Simulation summary

| crystal | space group | theory | remark | lowest ω_opt(Γ) (< 0 if imaginary) [cm^-1] |
|---|---|---|---|---|
| orthorhombic CdMnTe₂ | Pmm2 | DFT-HSE06 | not the ground state | 27.11 |
| trigonal MgCd₂As₂ | P3̄m1 | MACE-MPA-0 (machine-learned potential) | - | 55.13 |
| NbCu2 | I4/mmm | DFT-r2SCAN | - | 156.4 |
| AlW3 | P4/mmm | HISS | - | 96.34 |